Formula	Symmetry	Functional	Remark	Alloy formation enthalpy from the C2/m parent compounds Sr₂Ni₂As₂N and Sr₂Ni₂Sb₂N [meV per atom]
Sr₄Ni₄Sb₃AsN₂	P1	HSE	doubtful: it includes the strain energy of another functional's geometry	9.696